Simulation summary

V3Co2Pt in P4/mmm, on the lattice of V3Rh2Pt by r2SCAN -> elastic constant C<sub>33</sub> 268.8 GPa, elastic constant C<sub>44</sub> 84.99 GPa, Poisson's ratio ν<sub>H</sub> in the Hill approximation 0.304, longitudinal wave velocity of the polycrystalline aggregate 5.151 km/s, transverse elastic wave velocity in the polycrystal 2.731 km/s, Debye temperature (elastic) 380.7 K
MoTiTe<sub>4</sub> in P-6m2, no. 187 by r2SCAN+rVV10 -> ρ<sub>calc</sub> 6.749 g/cc, mean nearest-neighbour distance 2.754 Å, lattice parameter a 3.645 Å, c-axis lattice parameter 13.99 Å, Ti-site bond length averaged over the 6 nearest neighbours 2.765 Å
Sc<sub>2</sub>FeCo<sub>3</sub> in R-3m, no. 166, under biaxial strain of -0.8% in the (0001) plane by r2SCAN (remark: doubtful) -> orbital magnetic moment of the most magnetic element 0.038 μ_B, strain-induced change in total energy 1.549 meV/atom, half-trace of the in-plane stress tensor (compression negative) -2.044 GPa
Y<sub>3</sub>FeMg<sub>5</sub> in P-62m, no. 189, cell parameters taken from Y<sub>3</sub>FeIn<sub>5</sub> by SOGGA -> computed bandgap 0.00 eV
Pt<sub>5</sub>Ag in P4/mmm, no. 123, under biaxial strain of +0.8% in the (100) plane by MACE-MPA-0 (machine-learned potential) -> strain-induced change in total energy 1.984 meV/atom, half-trace of the in-plane stress tensor (compression negative) 2.477 GPa
CrCo<sub>2</sub>Ir<sub>2</sub>ZnGa<sub>2</sub> in P4mm, no. 99 by MACE-MPA-0 (machine-learned potential) -> enthalpy of formation -0.22 eV per atom
Na<sub>3</sub>GaTe<sub>4</sub> in I-42m, no. 121 by HSE06 -> volume per atom 37.4 Å3/atom
elemental silicon-I by LC-ωPBE -> computed bandgap 5.56 eV [experiment: band gap = 1.12 eV (adamantine, 300 K)]
HfFe<sub>2</sub>Al in Fm-3m, no. 225, +2% strain applied along the [110] axis by rVV10 -> density of states N(E) averaged over approximately E<sub>F</sub> ± 0.2 eV 1.086 states/eV per atom, average band velocity magnitude at E<sub>F</sub> 1.932 10⁵ m/s, electron spin polarization in an energy window around E<sub>F</sub> -75.00 %, largest local spin magnetic moment μ<sub>spin</sub> 0.523 μ_B, strain-induced change in total energy 3.952 meV/atom, longitudinal stress in uniaxial tension (+) or compression (−) 4.628 GPa
Pb<sub>3</sub>MgS<sub>4</sub> in P4/mmm, no. 123, +3% equibiaxial strain in (001), other strain components zero by HSE06 -> computed direct band gap 0.992 eV, hole effective mass m<sub>h</sub>* harmonically averaged over directions 0.167 m0, strain-induced change in total energy 18.55 meV/atom, half-trace of the in-plane stress tensor (compression negative) 3.723 GPa
Ti4Ni in I4/m by r2SCAN -> enthalpy of formation -0.13 eV per atom
Cu2CdSiSe2Te2 in C2 by HSE12 -> computed direct band gap 1.632 eV, median optical transition energy 5.182 eV